Simulation summary

Compound  Space group  Case  Functional  Remark  Result
La/W co-substituted Pca2₁ Hf$_{0.5}$Zr$_{0.5}$O$_{2}$ (La on 6.25% of cation sites, W on 3.12% of cation sites)  -  fully relaxed Zr$_{15}$Hf$_{14}$La$_{2}$WO$_{64}$ supercell, one special quasi-random structure  DFT-PBEsol  -  mean static relative permittivity at constant strain 26.7; static relative permittivity ε$_{r}$ along the long axis a at constant strain 23.0; static relative permittivity ε$_{r}$ along the b axis at constant strain 29.9; static dielectric constant along the polar c axis at fixed strain 27.2
amorphous In-Ga-Zn oxide (In:Ga:Zn = 5:1:6)  -  O atom (bonded to 1 In and 2 Zn at 1.86 to 2.03 Å), defect-free, quenched sample 5  r2SCAN with semicore states  such values missed their lab check; a learned potential made the glass  ¹⁷O quadrupole coupling C_Q (eQV_zz/h) 4.18 MHz
gaseous SbCl2(OiPr)  -  name: dichloro(isopropoxo)antimony  binary-encounter-Bethe (BEB) theory on Hartree-Fock orbitals with an ωB97M-V threshold  this method missed its lab check  peak electron-impact total ionization cross section (TICS) 19.1 Å²
an extra K atom in amorphous Ta50C25N25  -  relaxed from the largest voids, mean over sites  DFT-r2SCAN  not checked against measurements; a learned potential made the glass  incorporation energy with respect to bulk K 3.41 eV
rutile SnO$_{2}$, clean (110) surface  -  ordered monolayer of the sulfonic acid C12H26O3S (R-SO3H → RSO3* + H*, R = dodecyl, H* on a surface anion)  BEEF-vdW on rev-vdW-DF2 geometries  this kind of calculation missed its lab check; sensitive to the slab's thickness; at one density or more, not every molecule is bonded to the surface  most favourable monolayer density in terms of energy per molecule (of 2.33, 3.11 and 4.66) 2.33 molecules/nm²
zircon-type ZrSiO$_{4}$  -  N interstitial (N$_\text{i}$)  G0W0@r2SCAN + r2SCAN relaxation energies  a lower state may be missing; the host's gap may be too narrow; not converged with the cell's size; not checked against measurements  (-/0) charge transition level above the VBM 3.21 eV
bixbyite In2O3  Ia-3  interstitial O next to interstitial O, charge -2, C1 symmetry, atom: the defect's O nearest to In, with 4 In and 6 O as neighbours  DFT-r2SCAN  -  Einstein wavenumber ν̃_E in the stiffest direction with the remaining atoms held fixed 549 cm-1; middle principal Einstein frequency of the atom with the rest of the lattice held fixed 535 cm-1; ν̃_E (softest axis, all other atoms fixed) 446 cm-1
interstitial N at the Σ5 (310)[001] symmetric tilt grain boundary in bcc Mo  -  areal density of 1 N per 0.31 nm² of interface, extension normal to the interface at 0 K, in-plane cell vectors frozen, 52-site bicrystal, minimum width 5.2 Å, interfaces 13 Å apart, strain relative to the N-free bicrystal length, tensile stress positive  RPBE  -  normal stress σ at a strain of 0% -2.9 GPa; normal stress σ at a strain of 3% 8.2 GPa; normal stress σ at a strain of 6% 16.8 GPa
amorphous In-Zn-O with In:Zn = 2:1  -  Zn atom (bonded to 4 O at 1.95 to 2.03 Å), quenched, defect-free, sample ID 3  LAK on r2SCAN geometries  such values missed their lab check; a learned potential made the glass  electric quadrupole interaction constant C_Q(⁶⁷Zn) -8.4 MHz
Si$_{32}$P$_{4}$O$_{74}$ model of phosphosilicate glass with one phosphorus atom per eight silicon atoms  -  one Ar atom, at one cell's bottleneck, in a ring of 9 Si, 1 P and 10 O atoms, centred 1.56 Å from the nearest atom of the undisturbed glass, closest contact Ar to O 2.63 Å  r2SCAN+rVV10  not checked against measurements; the glass is a bond-switching model  permeation energy barrier ΔE$_{perm}$ (top of the easiest pathway through the glass, with the free gas as zero) 1.47 eV; diffusion activation energy E$_{D}$ (maximum along the most favourable pathway through the glass, measured from the most stable site) 1.77 eV; zero-point energy (ZPE) correction to the energy barrier for permeation 0.02 eV
amorphous Ga-Zn-O with Ga:Zn = 1:1  -  O atom (bonded to 1 Ga and 3 Zn at 1.80 to 2.22 Å), quenched, defect-free, sample ID 5  r2SCAN with semicore states  such values missed their lab check; a learned potential made the glass  ¹⁷O quadrupole coupling C_Q (eQV_zz/h) -3.18 MHz
La,Cl-codoped polar orthorhombic ZrO$_{2}$ (Pca2₁) with La on 3.12% of cation sites and Cl on 1.56% of anion sites  -  zero pressure, single Zr$_{31}$LaO$_{63}$Cl SQS realization, lowest switching path found with all atoms free to move independently, 32 f.u.  HSE06 on r2SCAN+rVV10 geometries  not checked against measurements; the saddle is unconfirmed  energy barrier for polarization reversal 41.2 meV per formula unit
amorphous In-Zn-O with In:Zn = 1:1  -  O atom (bonded to 3 In and 2 Zn; 3.33 Å from the defect) at an O vacancy holding two H (charge 0; as two H on metals; the missing O was bonded to 3 In; nearest metals In at 1.9 Å, In at 2.3 Å, In at 2.4 Å, Zn at 3.2 Å and Zn at 3.3 Å)  HSE06 on r2SCAN geometries  such values missed their lab check; a learned potential made the glass; includes a lasting rearrangement of the glass; the sign means little, as η is near 1  ¹⁷O quadrupole coupling C_Q (eQV_zz/h) 0.81 MHz
gaseous HfCp(NH2)  -  name: amido(cyclopentadienyl)hafnium  G0W0@ωB97X-D3(BJ)//ωB97X-D3(BJ)  not checked against measurements; spin-contaminated  E$_{B}$ of occupied level 13 (numbered from the HOMO, degenerate levels grouped) 25.3 eV; E$_{B}$ of occupied level 14 (numbered from the HOMO, degenerate levels grouped) 27.1 eV
(101)-oriented alpha-cristobalite SiO$_{2}$ with 4.9 Q3 Si-OH surface sites per nm²  -  band of the O-H stretch of weakly hydrogen-bonded OH bonded to Si (one mode per cell) at the reacting site after the step O-SiMe3* + GaMe3 → O-GaMe2* + SiMe4 (earlier: SiMe3(NMe2) binds at O-H and loses NMe2 as HNMe2), 1.6 nm² per periodic cell  rev-vdW-DF2  the product may have lower forms  average length of the stretching bonds 0.986 Å
aqueous conversion of [NbO(C10H13N2O8)(H2O)] (distorted pentagonal bipyramidal, singlet, ligand bound by 2 amine N and 3 carboxyl O, protonated at carboxyl O) to [Nb(C10H12N2O8)(OH)] (pentagonal bipyramidal, singlet, ligand bound by 2 amine N and 4 carboxyl O)  -  balanced by liquid water; ligand, in any protonation state: ethylenediaminetetraacetate  PBE0-D3(BJ)/SMD//B3LYP-D4 with no outer waters  not checked against measurements  ΔG° at 25 °C -21.6 kJ/mol
SiH$_{3}$Cl on NiSi(111) (Ni/Si termination) precovered by N,N′-dimethylacetamidinate at 1.9 per nm²  -  1.54 nm² cell, Me-amd: N,N'-dimethylacetamidinate  r2SCAN+rVV10//rev-vdW-DF2  the same calculation in rev-vdW-DF2 missed its lab check on clean surfaces; an adsorbed state may be short-lived; the search may have missed a lower arrangement of the layer  adsorption energy ΔE$_{ads}$ (exothermic negative) -0.44 eV
amorphous In-Ga-Zn oxide (In:Ga:Zn = 1:2:1)  -  Zn atom (bonded to 5 O at 1.96 to 2.39 Å), defect-free, quenched sample 5  r2SCAN with semicore states  such values missed their lab check; a learned potential made the glass  electric quadrupole interaction constant C_Q(⁶⁷Zn) -18.7 MHz
gas-phase dissociative ionization e⁻ + ZnCl2(NCMe) → ZnCl2 + MeCN⁺ + 2 e⁻  -  NCMe: acetonitrile  CCSD(T)//ωB97X-D3(BJ)  not checked against measurements  thermodynamic energy threshold E$_{thr}$ at 0 K 12.80 eV
gaseous TeH(OtBu)  -  name: (tert-butoxo)hydridotellurium  binary-encounter-Bethe (BEB) theory on Hartree-Fock orbitals with an ωB97M-V threshold  not checked against measurements  ⟨σ$_{ion}$ v⟩ for Maxwellian electrons at kT_e = 2 eV 6.7e-16 m³/s; ⟨σ$_{ion}$ v⟩ for Maxwellian electrons at kT_e = 3 eV 4.3e-15 m³/s; ⟨σ$_{ion}$ v⟩ for Maxwellian electrons at kT_e = 5 eV 2.5e-14 m³/s; ⟨σ$_{ion}$ v⟩ for Maxwellian electrons at kT_e = 10 eV 1.2e-13 m³/s
interstitial O near the interface in model 2 of a-SiO$_{2}$ on a-InGaZnO$_{4}$  -  host a-SiO$_{2}$, depth from interface 2: 0.4 Å, bonded neighbors: 2 O at q = +2, 1 Si and 2 Zn at q = -2  DFT-HSE06  one site in one model; shallow levels aren't counted; includes a wider rearrangement of the stack; the defect moves or rebonds away from this site  stable charge state at the VBM of amorphous InGaZnO$_{4}$ 2 e; q at E$_{F}$ = E$_{CBM}$ of amorphous InGaZnO$_{4}$ -2 e
pristine (111) facet of Rh  -  ordered monolayer of the thiol C11H24S (R-SH → RS* + ½ H2, R = undecyl), areal density 4.02 nm⁻², 1-molecule supercell  rev-vdW-DF2  not checked against measurements  grafting energy per molecule from the vapour onto the ungrafted surface (favourable when negative) -2.89 eV; ΔE$_{rxn}$ per unit area (vs uncoated surface + gas, negative if exothermic) -11.6 eV/nm²; work function Φ of the uncoated substrate 5.47 eV
reactant complex of the gas-phase abstraction Ni(Me-amd)2 + CH3 → Ni(CH3NC(CH3)NCH2)(Me-amd) + CH4  -  doublet; Me-amd: N,N'-dimethylacetamidinate  r2SCAN-D4//ωB97X-D3(BJ)  not checked against measurements  enthalpy at 298 K with respect to the infinitely separated reactants -59.0 kJ/mol
Cu  Fm-3m  free-standing 1.14 nm thick (110) film, 9 atomic layers, with 5.5 N atoms/nm² adsorbed in an ordered layer on the top face  PBEsol on rescaled r2SCAN geometries  not checked against measurements  energy of adsorption per nitrogen atom from 1/2 N$_{2}$, negative when bound, neglecting zero-point vibrations 0.91 eV